| compound | space group | theory | result |
|---|---|---|---|
| tetragonal In7Pt2Y | I4/mmm | DFT (r2SCAN) | Y 4d partial density of states at the Fermi level per eV per Y atom 0.73; Pt 5d partial density of states at the Fermi level per eV per Pt atom 0.18; In 5s partial density of states at the Fermi level per eV per In atom 0.053; In 5p partial density of states at the Fermi level per eV per In atom 0.30 |
| tetragonal Pt8Ru | I4/mmm | DFT (r2SCAN) | ε_2^inter(0.5 eV) 90; ε_2^inter(0.75 eV) 93; ε_2^inter(1 eV) 76; ε_2^inter(1.25 eV) 58; ε_2^inter(1.5 eV) 45; ε_2^inter(2 eV) 26 |
| Sc4Zr3O12 | P-1 | r²SCAN shifted to the HSE06 gap | n(0) 2.05; high-frequency dielectric constant 4.22; n(589 nm) 2.09; double refraction at long wavelengths 0.033; optical anisotropy Δn (589 nm) 0.036; Abbe value 40 |
| monoclinic Au4Cu3Pt | C2/m | DFT (r2SCAN) | reflectance (λ = 450 nm) 58 %; reflectance (λ = 550 nm) 64 %; reflectance (λ = 633 nm) 66 %; reflectance (λ = 650 nm) 66 % |